N(CH3)2(ads) → CH3NCH2(ads) + H(ads) on Si-terminated NbSi2(10-12); r2SCAN+rVV10//rev-vdW-DF2 (remark: the same calculation in rev-vdW-DF2 missed its lab check); forward activation barrier from the adsorbed reactant: 1.52 eV
A15 Nb3Al, r2SCAN-relaxed structure; r2SCAN + Boltzmann transport with a constant mean free path (remark: this method missed its lab check; the lattice has imaginary phonons at 295 K in one or more functionals); ordinary Hall coefficient for ω_cτ ≪ 1 at 295 K (R_H < 0 for electrons): -1.40 ×10⁻¹⁰ m³/C
interstitial F solute at the [001] Σ5 (210) symmetric tilt grain boundary in C1 NiSi2, 1 solute atom per 1.30 nm²; DFT-r2SCAN (remark: not checked against measurements); segregation energy for the energetically preferred site, interstitial solute in bulk NiSi2 as reference (negative = stable segregation): -2.13 eV
fluorine interstitial in low-density a-InGaZnO4 with a density of 4.75 g cm⁻³, fluoride site in the -1 state, F bound to 2 Zn (1.94, 2.05 Å), E_F at the CB edge, ref. ½F2; DFT-r2SCAN (remark: a learned potential made the glass; not checked against measurements; one site in one model); defect formation energy, q = -1: -3.05 eV
wurtzite Al0.67Sc0.33N with Zn on 4.17% of the cation sites and O on 4.17% of the anion sites, stress-free, one quasi-random Al30Sc16Zn2N46O2 cell; DFT-HSE06 (remark: the same calculation in r2SCAN+rVV10 missed its lab check); ε∞ (E ⊥ c): 4.72; ε_∞ parallel to c: 4.98
splitting of surface-bound Si2H6 into 2 surface-bound SiH3 fragments on molybdenum(110) with a pre-existing oxygen coverage of 8.0 atoms per nm², simulation cell of 1.12 nm² in the surface plane; harmonic transition-state theory on optB88-vdW//rev-vdW-DF2 (remark: the same calculation in rev-vdW-DF2 missed its lab check on clean surfaces' barriers; the layer rearranges into a higher form than its reference, and a lower one may exist); log10 of the reactive sticking probability at 300 °C, assuming no blocking by the layer: 0.0
amorphous 1:4:1 indium-gallium-zinc oxide, O atom (bonded to 2 Ga and 1 Zn; 2.77 Å from the defect) at an O vacancy holding two H (charge 0; as two H on metals; the missing O was bonded to 1 In and 2 Ga; nearest metals Ga at 2.1 Å, Ga at 2.4 Å, In at 2.5 Å, Ga at 2.9 Å and Ga at 3.3 Å); DFT-r2SCAN (remark: not checked against measurements; a learned potential made the glass; with the core hole its sign may differ); O 1s XPS binding energy shift (initial-state approximation) referenced to the mean of all O sites in the defect-free film: 0.20 eV; O 1s binding energy shift in the initial-state approximation, relative to the same atom without the defect: -0.03 eV
reaction Rh(acac)(CO)2(g) + 27/4 O2(g) → Rh(s) + 7 CO2(g) + 7/2 H2O(g), acac: acetylacetonate; ωB97M-V with measured sublimation enthalpies (remark: this method missed its lab check); reaction enthalpy at 298 K: -30.27 eV
free-standing HfO2 slab (parent phase: polar orthorhombic Pca21, orientation: (010), cation layers: 8), polar axis along c, clean surfaces; r2SCAN+rVV10 (remark: not checked against measurements; the k-mesh can miss a band edge); VBM depth below the mean vacuum level of the two faces: 7.44 eV; mean of the top- and bottom-surface EAs: 3.13 eV; calculated energy gap (counting any surface states): 4.31 eV
AlSb, interstitial H (H_i), charge state -1; r2SCAN + T-matrix (remark: not checked against measurements; the defect's scattering is probably a little low; a weak resonance can come from the cell's size); resonance frequency for phonon scattering: 3.1 THz
the aqueous cleavage of the Ti-O bond of Ti(OH)3-OTi(OH)3 (a cluster model of TiO2) by NH3, 3 further explicit waters, etchant at 1 mol/L, a path on which the metal first binds the new group; LC-ωPBE-D3(BJ)/SMD//B3LYP-D4 (remark: this method missed its lab check; the change with temperature is unreliable; the metal has fewer neighbors than in many solids, so may react far more easily than its film; the metal may hold too few waters; ωB97M-V's barriers on metals are below measured ones; forms with a further bridge, which can be much lower, were left out); per-bond log10 TST rate (rate in s⁻¹) for 1 M etchant at T = 80 °C: 3.9
oxygen vacancy near the a-HfO2/a-InGaZnO4 interface, 5.6 Å into the amorphous HfO2 from interface 2, total charge +2, reaction: H in the O vacancy + H on a nearby anion → the vacancy + H2; r2SCAN + transition-state theory with a kT/h prefactor (remark: one path at one site in one model; the H2 is bound to the site; an end point may not be fully relaxed; may include a change elsewhere in the stack; the path dips below its end; not checked against measurements); log10 of the ZPE-corrected reverse rate constant in s⁻¹ at 125 °C: 2.5; log10 of the ZPE-corrected reverse rate constant in s⁻¹ at 400 °C: 7.0
HF attack on a Si(CH3)(NH2)2-NHSiH3 cluster representing SiCN with Si–N bond rupture in aqueous medium, 1 M etchant, 3 more waters treated explicitly, associative channel; PBE0-D3(BJ)/SMD//B3LYP-D4 (remark: this method missed its lab check; in ωB97M-V/SMD it lies below a neighboring minimum, so is no barrier from that side); Gibbs energy of the hydrogen-transfer transition state TS5 referenced to infinitely separated reactants at 25 °C: -5.5 kJ mol⁻¹
(001) rs-SrO/rs-BaO SL, 1 and 1 cation planes in turn, stress-free, space group P4mm, pseudocubic axes a ≤ b, single domain at 0 K and fixed strain; DFT (LDA) (remark: not checked against measurements; functionals disagree on whether it's polar; the cell is polar, so this may be a frozen ferroelectric's response); effective dielectric permittivity across the layers for a field swing of ±1 MV/cm: 19.9; polarization induced by 1 MV/cm (normal to the layers, in the stiffer sense): 1.59 μC/cm²; energy density stored at 1 MV/cm (normal to the layers, in the stiffer sense): 0.78 J/cm³; polarization induced by 1 MV/cm (normal to the layers, in the softer sense): 1.75 μC/cm²; energy density stored at 1 MV/cm (normal to the layers, in the softer sense): 0.89 J/cm³
gas-phase dissociative electron attachment e⁻ + P(NMe2)2 → P(NMe2) + NMe2⁻; ωB97M-V//ωB97X-D3(BJ) (remark: not checked against measurements); thermodynamic threshold (T = 0 K): 2.25 eV
gaseous SnHMe, name: hydrido(methyl)tin; ωB97M-V//ωB97X-D3(BJ) (remark: not checked against measurements); vertical IP: 8.39 eV; adiabatic ionisation potential (AIP) for forming the rearranged cation: 7.13 eV; electron affinity (vertical): 0.84 eV; adiabatic electron affinity (AEA): 0.91 eV; first VDE of the corresponding monoanion: 0.91 eV